DFT results

According to r²SCAN-D4/SMD//B3LYP-D4 with no outer waters and a literature proton hydration energy, the aqueous reaction [Ag(C2O4)(H2O)2]⁻ → [Ag(C2O4)(OH)]²⁻ + H2O + H⁺ (ligand, in any protonation state: oxalate) (remark: the same calculation in ωB97M-V/SMD missed its lab check; the method's mean absolute error on like measurements is 4.0 log units) has an acidity constant pK_a at 25 °C of 10.5. At the r²SCAN+rVV10 level, the band of the antisymmetric Si-C stretch of CH3 bonded to Si (mixed with the rock of CH3 bonded to Si; 2 modes per cell) at the reacting site after the step Si-H* + SiMe3(NMe2) → Si-SiMe3* + HNMe2 on Si0.5Ge0.5(100)-(2×1):H (one H bonded to each dimer atom) (1.2 nm² cell) (remark: one random arrangement of the alloy; the product may have lower forms) shows a d_avg of the bonds involved in the stretching mode of 1.873 Å, a bond-parallel Cartesian force constant k_∥ between the two bonded atoms of 14.1 eV/Å² and a band composition (share of the assigned motion) of 53 %.